orthorhombic tridymite (SiO2) (space group C2221), +2% uniaxial strain along [100]
functional: HSE
average electron effective mass: 0.56 m₀
lab value: SiO2 (amorphous): electron mass = 0.5 m_e (film, tunnelling effective mass, thermally grown thin oxide, Fowler-Nordheim tunnelling)

C12H10I2CdN2O4 (space group P-1)
functional: OFR2
average electron effective mass: 3.57 m₀

BaHSeI (space group No. 186)
functional: HSE
average electron effective mass: 0.68 m₀

LiAgSc₂Se₄ (space group No. 82)
functional: r2SCAN+D3(BJ)
average electron effective mass: 1.08 m₀

Lu3AlO6 (space group Cmc21)
functional: r²SCAN
average electron effective mass: 0.40 m₀

LaSO (space group Cmce), -3.6% biaxial strain in the (010) plane, other dimensions held
functional: PBEsol+D3(BJ)
average electron effective mass: 0.61 m₀

alpha-nitrogen (N), under 1 GPa pressure
functional: r2SCAN+D3(BJ)
remark: doubtful: the pseudopotential, basis or grid may have caused an error
average electron effective mass: 1.41 m₀

Pb₂NiF₆ (space group No. 164), with the lattice vectors of Ba₂NiF₆
functional: GGA-PBEsol
average electron effective mass: 1.59 m₀

InAl3As2P2 (space group P3m1)
functional: LDA
average electron effective mass: 0.35 m₀

Cd₂HgBeTe₄ (space group No. 8)
functional: HSE
average electron effective mass: 0.10 m₀

silver tetrathioarsenate (space group No. 31), under 1.5 GPa pressure
functional: r²SCAN
average electron effective mass: 0.22 m₀

carborundum (space group No. 156), uniaxial [11̄00] strain of +2%
functional: PBEsol+D3(BJ)
average electron effective mass: 0.35 m₀
lab value: unstrained SiC (α, wurtzite, P63mc): electron mass = 0.6 m_e

Zr₃GeO₈ (space group No. 121), under 1.5 GPa pressure
functional: WC
average electron effective mass: 1.25 m₀

C₁₄H₁₄N₄O₆ (space group No. 2)
functional: rVV10
average electron effective mass: 4.18 m₀

MgCu₂F₁₂ (space group No. 115)
functional: rev-vdW-DF2
remark: doubtful
average electron effective mass: 0.77 m₀

LuSF (space group No. 166), sheared by +2.25% between the [0001] and [112̄0] axes
functional: HSE
remark: doubtful
average electron effective mass: 0.53 m₀

Cu₂Bi₂ZrO₄Se₂ (space group No. 139)
functional: LDA+U
average electron effective mass: 0.18 m₀

carbon bisulfide (space group No. 60)
functional: r2SCAN+D3(BJ)
remark: doubtful
average electron effective mass: 1.38 m₀

C₁₄H₁₂Cl₆Si₂ (space group No. 2), biaxially strained by +0.5% in the (001) plane
functional: r2SCAN+D3(BJ)
remark: doubtful
average electron effective mass: 2.48 m₀

indium(III) borate (space group No. 167), with the lattice vectors of FeBO₃
functional: GGA-PBEsol
average electron effective mass: 0.54 m₀

AgFeBr2I2 (space group C2)
functional: r²SCAN
average electron effective mass: 4.23 m₀

ordered Mg₀.₂₅Hg₀.₂₅Zn₀.₅S₀.₇₅Se₀.₂₅ (space group No. 8)
functional: GGA-PBEsol
average electron effective mass: 0.12 m₀

C₆H₈Al₂O₄ (space group No. 2), uniaxial [001] strain of +1%
functional: HSE06+D3(BJ)
average electron effective mass: 0.78 m₀

Ga₂TeSe₂ (space group No. 1), (001) biaxial strain, ε_∥ = +2.4%, ε_⊥ = 0
functional: r²SCAN
average electron effective mass: 0.19 m₀

C₂H₄P₄ (space group No. 9), under 3 GPa pressure
functional: r2SCAN+D3(BJ)
average electron effective mass: 0.53 m₀

C₇H₈S (space group No. 4), under 4 GPa pressure
functional: LDA
remark: doubtful
average electron effective mass: 1.25 m₀

silicon(IV) bromide (space group No. 15), under 8 GPa pressure
functional: rVV10
average electron effective mass: 1.07 m₀

TiSi4C5 (space group R3m)
functional: GFN1-xTB (tight binding)
average electron effective mass: 1.42 m₀

paratellurite (tellurium(IV) oxide), (001) biaxial strain, ε_∥ = +3%, ε_⊥ = 0
functional: r²SCAN
average electron effective mass: 0.94 m₀

ilmenite-type zinc metasilicate, biaxially strained by +2% in the (101̄0) plane
functional: HSE
average electron effective mass: 0.36 m₀

ordered In₀.₄Al₀.₆As₀.₈Sb₀.₂ (space group No. 44)
functional: LAK
average electron effective mass: 0.09 m₀

ordered Ba₀.₅Sr₀.₅ZrO₃ (space group No. 123)
functional: PBEsol+U
average electron effective mass: 0.48 m₀